{"formula": "Mo (molybdenum)", "sg": "Im3̄m", "case": "Sn randomly substituted for Mo, 6.0 per 100 lattice sites", "xc": "LDA on PBEsol geometries", "density of states at the Fermi level [states/(eV atom)]": 0.57}
{"formula": "Ir (iridium)", "sg": "Fm3̄m", "case": "Hf randomly substituted for Ir, 12.0 per 100 lattice sites", "xc": "LDA on PBEsol geometries", "density of states at the Fermi level [states/(eV atom)]": 0.83}
{"formula": "NiSi2", "sg": "Fm-3m", "case": "randomly placed Al atoms on Si sites, 12.1 per 100 lattice sites, or 18% of the Si sites", "xc": "r2SCAN on PBEsol geometries", "density of states at the Fermi level [states/(eV atom)]": 0.14}
{"formula": "Pt2Al3", "sg": "P-3m1", "case": "free-standing 0.42 nm thick (01-12) film, 6 atomic layers", "xc": "PBEsol on rescaled r2SCAN geometries", "density of states at the Fermi level [states/(eV atom)]": 0.461}
{"formula": "CuAl₂ (copper dialuminide)", "sg": "I4/mcm", "case": "isolated 1.12 nm thick (101) slab, 18 atomic layers, both faces Al-terminated and cut 0.34 Å above the next Cu layer, with 4.3 Cl atoms/nm² adsorbed in an ordered layer on the top face", "xc": "RPBE on rescaled r2SCAN geometries", "N(EF) per atom of the conductor [states/(eV atom)]": 0.325}
{"formula": "MoSi₂ (molybdenum disilicide)", "sg": "I4/mmm", "case": "freestanding 2.04-nm-diameter nanowire oriented along the [100] direction, 78 atoms per repeat, as Mo26Si52", "xc": "r2SCAN meta-GGA", "remark": "magnetic here, unlike the bulk, perhaps spuriously; functionals differ widely on its moments; its moments gain little, and may vanish with more k-points", "density of states at the Fermi level [states/(eV atom)]": 0.263}
{"formula": "non-crystalline Ru₅₄Ta₃₆C₁₀", "case": "melt-quenched", "xc": "DFT (PBEsol)", "remark": "a learned potential made the glass", "density of states at the Fermi level [states/(eV atom)]": 0.74}
{"formula": "Al3Zr", "sg": "I4/mmm", "case": "randomly placed interstitial C atoms, D023 structure, 5.8 per 100 lattice sites", "xc": "DFT (PBEsol)", "density of states at the Fermi level [states/(eV atom)]": 0.37}
{"formula": "ZrN (zirconium nitride)", "sg": "Fm3̄m", "case": "freestanding 0.45-nm-diameter nanowire oriented along the [100] direction, 6 atoms per repeat, as Zr3N3", "xc": "RPBE on rescaled r2SCAN geometries", "remark": "run without spin, though it may be magnetic", "density of states at the Fermi level [states/(eV atom)]": 0.978}
{"formula": "Ag (silver)", "sg": "Fm3̄m", "case": "isolated 0.71 nm thick (111) slab, 3 atomic layers, with 6.9 F atoms/nm² adsorbed in an ordered layer on the top face", "xc": "r2SCAN meta-GGA", "N(EF) per atom of the conductor [states/(eV atom)]": 0.245}
{"formula": "non-crystalline W₄₈B₁₂N₄₀", "case": "melt-quenched", "xc": "DFT (PBEsol)", "remark": "some light atoms bonded to each other; not fully relaxed; a learned potential made the glass", "density of states at the Fermi level [states/(eV atom)]": 0.37}
{"formula": "Al₃Sc (scandium trialuminide)", "sg": "Pm3̄m", "case": "freestanding 2.15-nm-diameter nanowire oriented along the [111] direction, 151 atoms per repeat, as Al113Sc38", "xc": "RPBE on rescaled r2SCAN geometries", "density of states at the Fermi level [states/(eV atom)]": 0.487}
{"formula": "RuAl", "sg": "Pm-3m", "case": "randomly placed P atoms on Al sites, 2.8 per 100 lattice sites, or 6% of the Al sites", "xc": "LDA on PBEsol geometries", "density of states at the Fermi level [states/(eV atom)]": 0.74}
{"formula": "Mo3Si", "sg": "Pm-3n", "case": "free-standing 0.64 nm diameter [110] nanowire, 15 atoms per repeat, as Mo11Si4", "xc": "r2SCAN meta-GGA", "remark": "magnetic here, unlike the bulk, perhaps spuriously; functionals differ widely on its moments; its moments gain little, and may vanish with more k-points", "density of states at the Fermi level [states/(eV atom)]": 0.472}
{"formula": "NiAl (nickel monoaluminide)", "sg": "Pm3̄m", "case": "Rh randomly substituted for Ni, 11.8 per 100 lattice sites, or 24% of the Ni sites", "xc": "r2SCAN on PBEsol geometries", "density of states at the Fermi level [states/(eV atom)]": 0.45}
{"formula": "non-crystalline CoSi", "case": "melt-quenched, begun with parallel moments", "xc": "r2SCAN on PBEsol geometries", "remark": "this functional tends to overestimate metals' moments; a learned potential made the glass", "density of states at the Fermi level [states/(eV atom)]": 0.38, "energy above the P213 crystal [eV/atom]": 0.268}
{"formula": "non-crystalline Ni₅₄Al₃₆O₁₀", "case": "melt-quenched", "xc": "DFT (PBEsol)", "remark": "its elements have begun to separate, so it may depend on the cell's size; a learned potential made the glass", "density of states at the Fermi level [states/(eV atom)]": 0.57}
{"formula": "Rh (rhodium)", "sg": "Fm3̄m", "case": "S randomly substituted for Rh, 12.0 per 100 lattice sites", "xc": "LDA on PBEsol geometries", "remark": "many defects may have changed form on relaxing; not fully relaxed", "density of states at the Fermi level [states/(eV atom)]": 1.2}
{"formula": "non-crystalline W₅₄Si₃₆C₁₀", "case": "melt-quenched", "xc": "DFT (PBEsol)", "remark": "a learned potential made the glass", "density of states at the Fermi level [states/(eV atom)]": 0.47}
{"formula": "PtAl2", "sg": "Fm-3m", "case": "randomly placed Pt vacancies, 5.8 per 100 lattice sites, or 17% of the Pt sites", "xc": "r2SCAN on PBEsol geometries", "density of states at the Fermi level [states/(eV atom)]": 0.38}
{"formula": "AuAl₂ (purple plague)", "sg": "Fm3̄m", "case": "isolated 1.1 nm thick (100) slab, 7 atomic layers, both faces Al-terminated", "xc": "RPBE on rescaled r2SCAN geometries", "density of states at the Fermi level [states/(eV atom)]": 0.396}
{"formula": "IrAl₃", "sg": "P6₃/mmc", "case": "freestanding 0.92-nm-diameter nanowire oriented along the [101̄0] direction, 32 atoms per repeat, as Al24Ir8", "xc": "r2SCAN meta-GGA", "remark": "partly reconstructed from the ideal cut", "density of states at the Fermi level [states/(eV atom)]": 0.327}
{"formula": "ZrSi₂ (zirconium disilicide)", "sg": "Cmcm", "case": "freestanding 0.84-nm-diameter nanowire oriented along the [001] direction, 12 atoms per repeat, as Zr4Si8", "xc": "RPBE on rescaled r2SCAN geometries", "density of states at the Fermi level [states/(eV atom)]": 0.735}
{"formula": "non-crystalline W₆₀Si₁₅N₂₅", "case": "melt-quenched", "xc": "DFT (PBEsol)", "remark": "a learned potential made the glass", "density of states at the Fermi level [states/(eV atom)]": 0.47}